Simulation summary

BiSb3Se4Te2 (Pm), +1.5% biaxial strain in the (001) plane / MACE-MPA-0+D3(BJ) (machine-learned potential) / E_strain 2.396 meV/atom / average in-plane stress (tensile positive) 0.890 GPa
Li2O (Fm-3m), +1.2% biaxial strain in the (001) plane / DFT-PBE / E_strain 1.202 meV/atom / average in-plane stress (tensile positive) 2.521 GPa
Ba2TiSnO6 (No. 123), under biaxial strain of +2% in the (110) plane / DFT-PBEsol / E_strain 9.723 meV/atom / average in-plane stress (tensile positive) 5.927 GPa
rock salt InN, under uniaxial strain of +1.6% in the [001] direction / rSCAN / E_strain 0.899 meV/atom / uniaxial stress σ (positive in tension) 2.663 GPa
In5Sb4Bi (No. 160), under biaxial strain of +0.8% in the (0001) plane / DFT-PBEsol / E_strain 1.169 meV/atom / average in-plane stress (tensile positive) 0.653 GPa
CsTlCl3 (No. 225), under uniaxial strain of -1% in the [111] direction / PET-OMAD-S (machine-learned potential) / E_strain 0.059 meV/atom / uniaxial stress σ (positive in tension) -0.073 GPa
SnSi3C2Ge2 (No. 8), under biaxial strain of +0.5% in the (001) plane / DFT-r2SCAN / E_strain 0.515 meV/atom / average in-plane stress (tensile positive) 1.161 GPa
Hf3Sn3N8 (No. 166), ε_biax = +2% in the (11-20) plane, all other strains zero / DFT-PBEsol (remark: doubtful) / E_strain 14.32 meV/atom
CSi9 (No. 8), under uniaxial strain of -1.2% in the [001] direction / GFN1-xTB (tight binding) / E_strain 1.491 meV/atom / uniaxial stress σ (positive in tension) -2.046 GPa
SnSi2 (I-4m2), +1.6% biaxial strain in the (110) plane, other dimensions held / DFT-r2SCAN / E_strain 6.439 meV/atom / average in-plane stress (tensile positive) 2.538 GPa
WMoSSe3 (No. 8), under biaxial strain of -0.8% in the (100) plane / PET-OMat-S+D3(BJ) (machine-learned potential) / E_strain 1.786 meV/atom / average in-plane stress (tensile positive) -1.863 GPa
In7AlAs8 (No. 25), under biaxial strain of +4.5% in the (001) plane / WC / E_strain 23.34 meV/atom / average in-plane stress (tensile positive) 2.885 GPa
Cs2FeGaS4 (No. 5), under biaxial strain of +3% in the (001) plane / SevenNet-l3i5 (machine-learned potential) / E_strain 3.658 meV/atom / average in-plane stress (tensile positive) 0.555 GPa
PtSSe, ultrathin sheet, under an in-plane biaxial strain of -2% / PET-OMat-S (machine-learned potential) / E_strain 9.361 meV/atom / average in-plane stress (tensile positive) -1.976 N/m
Fe3C2 (I4/mmm), +1.5% biaxial strain in the (001) plane / DFT-PBE (remark: doubtful) / E_strain 5.857 meV/atom
CdZnS2 (No. 156), under biaxial strain of -3% in the (0001) plane / Stillinger-Weber (force field) / E_strain 18.70 meV/atom / average in-plane stress (tensile positive) -4.339 GPa
orthorhombic tridymite (SiO2) (No. 20), ε_biax = +2% in the (001) plane, all other strains zero / DFT-PBE / E_strain 2.184 meV/atom / average in-plane stress (tensile positive) 1.295 GPa
ZrMoN2 (No. 12), under biaxial strain of +0.8% in the (001) plane / PET-MAD-S 1.6 (machine-learned potential) / E_strain 1.695 meV/atom / average in-plane stress (tensile positive) 2.928 GPa
Na2PtH4 (I4/mmm), -3% biaxial strain in the (100) plane / DFT-PBEsol / E_strain 4.806 meV/atom / average in-plane stress (tensile positive) -1.942 GPa
Fe7Ni (No. 12), under uniaxial strain of -0.8% in the [100] direction / PET-OMat-S (machine-learned potential) / E_strain 0.604 meV/atom / uniaxial stress σ (positive in tension) -2.126 GPa
CdFeTe2 (P-4m2), +3% biaxial strain in the (001) plane / MACE-MPA-0 (machine-learned potential) / E_strain 7.797 meV/atom / average in-plane stress (tensile positive) 1.299 GPa
Sn2Ge5Si5 (P1), +2.25% shear strain between [010] and [001] / DFT-r2SCAN / E_strain 1.548 meV/atom / τ_shear 0.916 GPa
KNb4O5F (P4/mmm), +5.4% shear strain between [100] and [001] / PET-OMat-S (machine-learned potential) / E_strain 6.884 meV/atom / τ_shear 2.966 GPa
HfZr2Ti2N5 (No. 160), under biaxial strain of +2.4% in the (0001) plane / PET-OMAD-S (machine-learned potential) / E_strain 14.79 meV/atom / average in-plane stress (tensile positive) 9.104 GPa
Ge3Si (No. 156), under biaxial strain of +1.5% in the (0001) plane / rSCAN / E_strain 5.941 meV/atom / average in-plane stress (tensile positive) 2.806 GPa
Ba2ZrTiO6 (No. 225), under uniaxial strain of +2% in the [001] direction / PET-OMAD-S (machine-learned potential) / E_strain 3.974 meV/atom / uniaxial stress σ (positive in tension) 4.625 GPa
RuNi2Si6 (P-3m1), +1.6% biaxial strain in the (0001) plane / DFT-PBEsol (remark: doubtful) / E_strain 5.932 meV/atom
MgZnO2 (No. 156), under uniaxial strain of +1.6% in the [0001] direction / MACE-MPA-0 (machine-learned potential) / E_strain 1.222 meV/atom / uniaxial stress σ (positive in tension) 2.046 GPa
ScAlO3 (No. 155), under uniaxial strain of +2% in the [0001] direction / rigid-ion Morse (force field) / E_strain 3.664 meV/atom / uniaxial stress σ (positive in tension) 5.859 GPa
Hf2ZrTiO8 (No. 25), under biaxial strain of +2% in the (001) plane / MACE-MPA-0 (machine-learned potential) / E_strain 4.703 meV/atom / average in-plane stress (tensile positive) 1.847 GPa
Mg3ZnO4 (No. 166), under uniaxial strain of +0.5% in the [0001] direction / rigid-ion Morse (force field) / E_strain 0.217 meV/atom / uniaxial stress σ (positive in tension) 1.418 GPa
monoclinic ZrO2 (P21/c), -1.5% biaxial strain in the (010) plane, other dimensions held / PET-OMat-S (machine-learned potential) / E_strain 5.990 meV/atom / average in-plane stress (tensile positive) -4.935 GPa